First-principles data

Crystal; Space group; System; Theory; Remark; Result
a free-standing (100) film of 8 cation layers cut from rock salt (Fm-3m) ZnO; -; 2×2 cell, with 2 H2O taken up on each face per 36 Å² cell; r2SCAN+rVV10; not checked against measurements; "mean cation Bader charge in cation layer 1 (counted from the surface, mean of both faces) 1.30 e; mean cation Bader charge in cation layer 2 (counted from the surface, mean of both faces) 1.31 e; mean cation Bader charge in cation layer 3 (counted from the surface, mean of both faces) 1.32 e; mean cation Bader charge in cation layer 4 (counted from the surface, mean of both faces) 1.32 e"
zinc-blende SiGe; F-43m; interstitial vanadium (V, which isn't a vacancy), an ordered alloy, charge 0, spin 1/2, about C3v symmetry, nucleus: V with 4 Si at 2.42 to 2.53 Å and 6 Ge at 2.78 to 2.85 Å, part of the defect and with the most spin; HSE06; "transition-metal guests' couplings missed their lab check; the ground state is unsure; the orbital term is left out, and may be large"; "principal ⁵¹V hyperfine value (smallest in size) -46.7 MHz; principal ⁵¹V hyperfine value (middle in size) -149 MHz; principal ⁵¹V hyperfine value (largest in size) -149 MHz; core-polarization part of the isotropic ⁵¹V hyperfine coupling -289 MHz"
TiN/o-Hf0.5Zr0.5O2/TiN stack in short circuit ((001)-oriented Pca2_1 film, Ti-terminated (111) electrodes); -; ordered alloy slab spanning 8 cation planes, NaCl-structure TiN constrained to the film's in-plane lattice, one domain, abrupt interfaces, 1/2 extra oxygen per outermost cation at the top interface, P referenced to cubic fluorite and pointing away from that interface; LDA on r2SCAN+rVV10 geometries; "the same calculation in HSE06 missed its lab check; the film became distorted at an interface"; "electron barrier (interface that the polarization points away from) 0.64 eV; electron barrier (interface that the polarization points toward) 0.30 eV"
amorphous In-Ga-Zn oxide (In:Ga:Zn = 1:4:1); -; "O atom (bonded to 1 In and 2 Ga; 3.56 Å from the defect) at interstitial H (charge +1; as a hydroxyl; nearest metals Ga at 2.4 Å, Zn at 2.5 Å, Ga at 3.1 Å, Ga at 3.2 Å and Ga at 3.3 Å)"; r2SCAN; "not checked against measurements; a learned potential made the glass; includes a lasting rearrangement of the glass; without the cell's charged background, about 0.2 eV higher per unit of positive charge; with the core hole its sign may differ"; "initial-state O 1s binding-energy shift (relative to its element's mean in the defect-free film) -0.01 eV; initial-state O 1s binding-energy shift (relative to the same atom without the defect) 0.12 eV"
a free-standing (0001) film of 7 cation layers cut from wurtzite (P63mc) GaN; -; 2×2 cell, with 3 × (OH⁻ added on the positive face and H⁺ added on the negative face) per 35 Å² cell; r2SCAN+rVV10; "not checked against measurements; sensitive to the arrangement of H"; vacuum level at the polarization's positive face minus that at its negative face 0.96 eV
beta-silicon nitride; P6_3/m; silicon-hydrogen pair (Si(N)–H(i)), N sublattice position coordinated by 3 Si atoms, mean separation 1.74 Å, total spin magnetization 1 μB (charge state +1), 0 μB (charge state 0); HSE06 + one-dimensional multiphonon theory; "one charge is never the lowest (negative U); from an extrapolated curve; such values missed their lab check badly, and real capture can be far faster"; "direct multiphonon capture cross-section at 300 K (hole capture at charge 0) 9.5e-16 cm²; direct multiphonon capture cross-section at 150 K (hole capture at charge 0) 1.3e-15 cm²; direct multiphonon capture cross-section at 450 K (hole capture at charge 0) 7.8e-16 cm²; direct multiphonon capture coefficient at 300 K (hole capture at charge 0) 1.1e-08 cm³/s; activation energy of the capture cross-section near 300 K (hole capture at charge 0) -0.01 eV"
m-hafnia; -; silicon-zirconium pair (Si(Hf)–Zr(Hf)), charge -1, spin 1/2, about C1 symmetry, nucleus: O with 1 Si at 1.70 Å, 1 Hf at 2.12 Å and 1 Zr at 2.14 Å, 1.7 Å from the atom with the most spin; r2SCAN on HSE06 geometries; -; "quadrupole coupling eQVzz/h of ¹⁷O 2.27 MHz; net spin on the atom (in its Voronoi cell) 0.043 electrons"
initially clean TiO2-terminated tetragonal SrTiO3(001) slab with 14.9 HF per square nanometre adsorbed; -; reaction HF(g) → HF(surface, split or whole), 1.21 nm² surface cell; HSE06//r2SCAN+rVV10; "not checked against measurements; a rebuilt layer, which a real surface needn't reach"; "mean reaction energy (from zero up to this coverage) -1.28 eV; mean reaction energy (from 9.9 per nm² up to this coverage) -0.85 eV"
a-GaZnO (Ga:Zn = 1:5); -; "Zn atom (bonded to 4 O; 3.50 Å from the defect) at interstitial H (charge +1; as a hydroxyl; nearest metals Ga at 2.5 Å, Zn at 2.6 Å, Zn at 2.9 Å, Zn at 2.9 Å and Zn at 3.0 Å)"; HSE06 on r2SCAN geometries; "such values missed their lab check; a learned potential made the glass"; quadrupole coupling C_Q of ⁶⁷Zn -13.7 MHz
MoOCl4* + Si* → MoOCl3* + SiCl* over Mo(321) at an Si precoverage of 5.4 per nm²; -; surface cell area 1.11 nm²; RPBE//rev-vdW-DF2; "only an estimate, as no saddle converged; the clean surface's value is doubtful"; energy of the transition state less that on the clean surface, both relative to the gas 3.15 eV
Ti2AlN; P63/mmc; MAX-phase structure, in tension along [0001], other stresses relaxed; r2SCAN; -; Young's modulus (at small strain) 270 GPa
the reaction Si2Cl6* → 2 SiCl3* on Ni/Si-terminated NiSi(111) precovered with 2.6 PF3 per nm²; -; 1.16 nm² cell; optB88-vdW//rev-vdW-DF2; "the same calculation in rev-vdW-DF2 missed its lab check on clean surfaces' barriers; only an estimate, as no saddle converged; further bonds break past the saddle"; "activation barrier from the adsorbed reactant 1.35 eV; energy of the transition state relative to the gas-phase reactant 0.67 eV"
Ti-N cleavage by aqueous OH⁻ etchant on surface-oxidized Ti nitride (surface cluster model TiF3-NHTi(OH)3); -; 3 more waters included explicitly, 1 mol dm⁻³ etchant, proceeds by hydrolysis; r2SCAN-D4/SMD//B3LYP-D4; "this method missed its lab check; rough, as its top isn't a saddle; the metal has fewer neighbors than in many solids, so may react far more easily than its film; the metal may hold too few waters; ωB97M-V's barriers on metals are below measured ones; forms with a further bridge, which can be much lower, were left out"; "Gibbs energy barrier at 25 °C (largest rise from the reactants or any minimum reached first) 23.4 kJ/mol; log10 of the Eyring rate per bond in s⁻¹ (25 °C, 1 mol/L of etchant) 8.7"
TiSi2 (Strukturbericht C54), (131) twin boundary, Ni on Ti site; -; 0.73 nm² of boundary area per solute atom, cell axes in order of increasing length a, b, c; PBEsol; not checked against measurements; Rice-Wang change in the work of separation per solute atom (negative if embrittling) (solute at its most stable site on either fracture surface) -1.29 eV
COOH(a) → CO(a) + OH(a), HfN(100), Hf/N termination; -; -; harmonic transition-state theory on RPBE//rev-vdW-DF2; -; "log10 of the forward rate constant in s⁻¹ (200 °C) 7.3; log10 of the forward rate constant in s⁻¹ (300 °C) 8.2; log10 of the forward rate constant in s⁻¹ (400 °C) 8.9; log10 of the backward rate constant in s⁻¹ (300 °C, per site at unit coverages) -1.5"
amorphous InGaZnO_x (In/Ga/Zn molar ratio 3/1/1); -; "O atom (bonded to 4 In; 2.70 Å from the defect) at interstitial H (charge +1; as a hydroxyl; nearest metals In at 2.4 Å, Zn at 2.6 Å, In at 2.6 Å, In at 2.9 Å and Ga at 3.0 Å)"; r2SCAN; "such values missed their lab check; a learned potential made the glass"; "quadrupole coupling C_Q of ¹⁷O -1.97 MHz; field-gradient asymmetry η 0.87"
Ge–N bond cleavage in GeF3-NH2 (a cluster model of an oxidized germanium nitride surface) by HF in aqueous solution; -; associative pathway, 3 additional explicit waters, etchant concentration 1 mol/L; DLPNO-CCSD(T)/CBS//B3LYP-D4 plus ωB97M-V/SMD solvation; this method missed its lab check; "Gibbs energy of the fourth transition state relative to the separated reactants (Ge-N breaks and 3 H transfers, 25 °C) 17.2 kJ/mol; Gibbs energy of the product complex relative to the separated reactants (25 °C) -74.4 kJ/mol"
zincblende indium(III) phosphide; -; interstitial hydrogen atom (H(i)), charge 0, spin 1/2, about C3v symmetry, nucleus: In with 4 P at 2.55 to 2.56 Å, 4.23 Å from the atom with the most spin, mean of 3 alike; DD-PBE0 on HSE06 geometries; "this charge is never the stable one; the isotropic part lacks core polarization"; "isotropic ¹¹⁵In hyperfine coupling a 162 MHz; axial ¹¹⁵In hyperfine coupling b (A∥ = a + 2b) 6.50 MHz"
hydrogenated a-Si containing 10 atomic percent hydrogen (represented by H12Si108); -; reaction Si-H + H2S → Si-SH + H2 of one molecule with one Si-H bond, at one 1.5 Å bond picked for a low product, with the attacked Si bonded to 1 H and 3 Si, and the leaving H to 1 Si, at the transition state; r2SCAN+rVV10; a learned potential made the glass; "imaginary wavenumber with the rest of the glass held still 1011 cm-1; distance from the attacked Si to the leaving H 1.67 Å; distance from the attacked Si to the molecule's S 2.59 Å; distance from the molecule's S to the transferred H 1.53 Å; distance from the leaving H to the transferred H 1.12 Å"
H3PO4 attack on a Si(OSiH3)F2-OSiH3 cluster representing SiO2 with Si–O bond rupture in aqueous medium; -; 1 extra explicit H2O, 1 M etchant, associative mechanism; ωB97M-V/SMD//B3LYP-D4; this method missed its lab check; "Gibbs energy barrier at 25 °C (largest rise from the reactants or any minimum reached first) 55.6 kJ/mol; log10 of the Eyring rate per bond in s⁻¹ (25 °C, 1 mol/L of etchant) 3.1; log10 of the second-order Eyring rate constant per bond in L mol⁻¹ s⁻¹ (25 °C, dilute limit) 3.1"
clean Ir(111); -; "band of the rock of CH2 bonded to C and Ir (mixed with the skeletal bend at C bonded to three C and Ru; twist of CH2 bonded to C and Ir; one mode per cell) at the reacting site after the step Ru(EtCp)2 → C14H17Ru* + H* (Ru(EtCp)2 dissociates at a C-H bond of an ethyl's CH3), cell area 1.0 nm²"; r2SCAN+rVV10; "not checked against measurements; the product may have lower forms"; infrared intensity (per cell, field normal to the surface) 0.0 km/mol
rutile SnO2; P42/mnm; Hg on Sn's site, charge -1, spin 1/2, about C2h symmetry, nucleus: Sn with 6 O at 2.05 to 2.07 Å, 6.73 Å from the atom with the most spin, mean of 2 alike; PBEsol on HSE06 geometries; -; net spin on the atom (in its Voronoi cell) 0.002 electrons
the aqueous conversion of [Mg(C6H5O2)(H2O)4]⁺ (octahedral, singlet, ligand bound by 1 phenolic O and 1 phenolic OH, protonated at coordinated phenolic O) to [Mg(C6H5O2)(H2O)5]⁺ (octahedral, singlet, ligand bound by 1 phenolic O, protonated at phenolic O); -; "balanced by liquid water; ligand, in any protonation state: catecholate"; ωB97M-V/SMD//B3LYP-D4 with no outer waters; not checked against measurements; standard Gibbs energy change at 25 °C 9.2 kJ/mol
amorphous InGaZnO4 generated with a cooling rate of 3 K/ps; -; "O atom (bonded to 3 In and 1 Ga; 2.96 Å from the defect) at an O vacancy holding one H (charge -1; as H on metal; the missing O was bonded to 2 In and 1 Zn; nearest metals In at 1.8 Å, In at 1.9 Å, Zn at 2.2 Å, Ga at 3.3 Å and Zn at 3.5 Å)"; HSE06 on r2SCAN geometries; "such values missed their lab check; a learned potential made the glass; it may ionize in a larger cell; metals trap two of the electrons, and in HSE06 such forms are almost never as stable as charge +1"; quadrupole coupling C_Q of ¹⁷O -1.94 MHz